First-principles data

Compound	Symmetry	Case	Method	Result
BaIr$_2$BAs(100) surface	I4mm, no. 107	6.0 Å film	r2SCAN+SOC	workfunction 4.02 eV
TaNb$_2$Mo$_2$W	C2/m, no. 12	-	DFT (PBEsol)	calculated energy gap 0.00 eV
Mn2ZnC	R3m	-	DFT (PBEsol)	longitudinal sound speed in the polycrystalline material 6.167 km/s; shear sound speed (polycrystalline) 3.461 km/s; elastic Debye temperature θ$_D$ 521.9 K
Ga$_2$AlP$_2$As	Pmm2, no. 25	$\mathrm{In_{Al}}$ (next to 2 As and 2 P), 1 in 4	evGW0@PBEsol	calculated largest spacing between adjacent energy levels near the Fermi level 1.741 eV; calculated HOMO-LUMO energy gap ΔE$_{HL}$ 1.741 eV
MnFeAu$_4$Pd$_3$	Cm, no. 8	-	PET-OMat-S (machine-learned potential)	G$_H$ 39.89 GPa; Hill-averaged Young's modulus 109.1 GPa; maximum zone-centre phonon frequency ω$_{max}$ of the modelled cell 179.4 cm⁻¹; energy relative to the composition-weighted average of Mn$_2$Au$_4$Pd$_3$ and Fe$_2$Au$_4$Pd$_3$ in their C2/m forms 1.040 meV per atom; polycrystalline Poisson's ratio ν (Hill average) 0.368; longitudinal sound speed in the polycrystalline material 3.696 km/s
Au$_2$CuIn$_2$Sn	P$\bar{4}$m2, no. 115	$\mathrm{Zn_{Cu}}$, 1 in 4	DFT (r2SCAN)	unit-cell edge length a 4.563 Å; cell length c 6.387 Å; average distance from the impurity site to the 4 nearest atoms 2.713 Å; atomic volume change ΔΩ/Ω$_0$ 0.625 %
InAl$_2$NP$_2$(100) surface	I$\bar{4}$m2, no. 119	9.4 Å film	DFT (r2SCAN)	electron affinity (EA) 4.10 eV
PtCu	I41/amd	-	DFT (PBEsol)	DOS within ~0.2 eV of E$_F$ 0.858 states/eV per atom; Fermi-surface average of v$_F$ 2.630 10⁵ m/s